Q: What does r2SCAN give for V_In–2H complex near the interface of a-Al2O3 on a-In3GaZn2O8 (2.3 Å into the amorphous In3GaZn2O8 from interface 1) (remark: one site in one model; not checked against measurements)?
A: The energy gained by binding 2 separate interstitial H atoms from 5.3 Å into a-In3GaZn2O8 (positive if bound), E_F at the middle of the a-In3GaZn2O8 band gap is 0.58 eV.